{"compound": "wurtzite gallium nitride", "space_group": "#186", "system": "interstitial molybdenum atom (Moᵢ), charge +3, spin 3/2, about Cs symmetry, nucleus: Ga with 4 N at 1.93 to 2.00 Å, 3.68 Å from the atom with the most spin, mean of 2 alike", "method": "DD-PBE0 on HSE06 geometries", "⁶⁹Ga nuclear quadrupole coupling eQV_zz/h [MHz]": 15.5, "Voronoi spin population of the atom [electrons]": 0.009}
{"compound": "β-Ga2O3", "space_group": "C2/m", "system": "Be on Ga's site next to C on O's site, charge 0, spin 1/2, on the Ga site with 4 O at a mean 1.84 Å and the O site with 3 Ga at a mean 1.87 Å, about C1 symmetry, nucleus: Ga with 4 O at 1.81 to 2.01 Å, 2.83 Å from the atom with the most spin", "method": "r2SCAN on HSE06 geometries", "remark": "this charge is never the stable one", "⁶⁹Ga nuclear quadrupole coupling eQV_zz/h [MHz]": 48.1, "Voronoi spin population of the atom [electrons]": 0.014}